Simulation summary

According to r2SCAN, CuMnCaAs2 (I-4m2, #119) has a reflection dip wavelength λ_dip of 650 nm and a reflectance at the dip minimum of 32 %.